compound; symmetry; method; remark; result
tetragonal AgGa3Al12; P4/mmm; r2SCAN; elastically unstable; theoretical density 3.98 g/cm^3
orthorhombic Sc2AgSe; Cmcm; r2SCAN; -; "ε″ (interband, 3 eV) 7.3; ε″ (interband, 5 eV) 5.9"